| formula | system | theory | remark | result |
|---|---|---|---|---|
| α-cristobalite SiO2 (101) with silanol number α_OH = 4.9 nm⁻² (single silanols) | C atom (bonded to H, O and 2 C) of intact adsorbed AlMe2(OiPr), adsorbate coverage of 0.61 per nm² | HSE06 ΔSCF on r2SCAN+rVV10 geometries | its lab check passed, but had no case like this | core-level C 1s binding energy (from the vacuum level of the adsorbate-free surface, calibrated to one measured line) 291.84 eV |
| bare Si(100), with buckled dimers (p(2×2)) | C atom (bonded to 3 H and Si; one of 2 alike) of intact adsorbed SiMe2Cl2, coverage 0.85 per nm² | HSE06 ΔSCF on r2SCAN+rVV10 geometries | its lab check passed, but had no case like this; at best metastable, as a reacted form is lower | core-level C 1s binding energy (from the vacuum level of the adsorbate-free surface, calibrated to one measured line) 289.89 eV |
| amorphous Al2O3 with 7.2 F per nm² | C atom (bonded to H, 2 C and N; one of 2 alike) of intact adsorbed SiH3(NiPr2), coverage 0.90 per nm² | HSE06 ΔSCF on r2SCAN+rVV10 geometries | its lab check passed, but had no case like this; one small patch, and a learned potential made the glass; the surface is metastable, as it has a lower form; a bond of the surface opens | core-level C 1s binding energy (from the vacuum level of the adsorbate-free surface, calibrated to one measured line) 292.45 eV |
| bare Ru(0001) | C atom (in C8H10ORu; bonded to O and Ru, and to 2 Ru of the surface) of reacted RuCpEt(CO)2 (split into C8H10ORu (on Ru) and CO (on Ru)), coverage 0.99 per nm² | RPBE ΔSCF on r2SCAN+rVV10 geometries | its lab check passed, but had no case like this; other products may be lower | core-level C 1s binding energy (from the Fermi level, calibrated to one measured line) 285.52 eV |
| β-Si3N4(0001) slab terminated by 6.0 NH2 and 6.0 NH per square nanometer of surface | C atom (bonded to 3 H and Al; one of 2 alike) of intact adsorbed AlHMe2, adsorbate coverage of 0.67 per nm² | HSE06 ΔSCF on r2SCAN+rVV10 geometries | its lab check passed, but had no case like this | core-level C 1s binding energy (from the vacuum level of the adsorbate-free surface, calibrated to one measured line) 287.16 eV |
| bare a-InGaZnO4 | C atom (bonded to 3 H and C; one of 2 alike) of intact adsorbed iPrOH, adsorbate coverage of 0.86 per nm² | HSE06 ΔSCF on r2SCAN+rVV10 geometries | its lab check passed, but had no case like this; one small patch, and a learned potential made the glass | core-level C 1s binding energy (from the vacuum level of the adsorbate-free surface, calibrated to one measured line) 290.70 eV |
| bare Mo(110) slab | C atom (bonded to 3 H and Si, and to Mo of the surface; one of 2 alike) of intact adsorbed SiMe3(NHSiMe3), adsorbate coverage of 0.89 per nm² | RPBE ΔSCF on r2SCAN+rVV10 geometries | its lab check passed, but had no case like this | core-level C 1s binding energy (from the Fermi level, calibrated to one measured line) 284.09 eV |
| fluorinated (-111) surface of monoclinic HfO2 with 18.3 F atoms per nm² | C atom (bonded to 3 H and Si; one of 2 alike) of intact adsorbed SiMe2(NMe2)2, adsorbate coverage of 0.76 per nm² | r2SCAN ΔSCF on r2SCAN+rVV10 geometries | its lab check passed, but had no case like this; the surface is metastable, as it has a lower form; a bond of the surface opens | core-level C 1s binding energy (from the vacuum level of the adsorbate-free surface, calibrated to one measured line) 292.11 eV |
| AlN(0001) with three NH2 and one NH3 per four outermost Al atoms, one on each | C atom (in CHF2; bonded to H and 2 F, and to N of the surface) of reacted CF2 (turned into CHF2 (with H from the slab, on N)), adsorbate coverage of 1.00 per nm² | r2SCAN ΔSCF on r2SCAN+rVV10 geometries | its lab check passed, but had no case like this; the slab has an unscreened polarization field; the slab's own field lowers the top's lines by roughly 0.55 eV against the substrate's; other products may be lower | core-level C 1s binding energy (from the vacuum level of the adsorbate-free surface, calibrated to one measured line) 293.76 eV |
| bare Ir(111) | C atom (bonded to 3 H and C; one of 4 alike) of intact adsorbed Si(OEt)4, coverage 0.98 per nm² | RPBE ΔSCF on r2SCAN+rVV10 geometries | its lab check passed, but had no case like this | core-level C 1s binding energy (from the Fermi level, calibrated to one measured line) 284.58 eV |
| adsorbate-free CoSi2(111) cut to expose an intact Si-Co-Si sandwich layer | C atom (bonded to 3 H and N; C-N 1.49 Å; one of 8 alike) of intact adsorbed Ta(NMe2)5, adsorbate coverage of 0.91 per nm² | r2SCAN ΔSCF on r2SCAN+rVV10 geometries | its lab check passed, but had no case like this; at best metastable, as a reacted form is lower | core-level C 1s binding energy (from the Fermi level, calibrated to one measured line) 285.23 eV |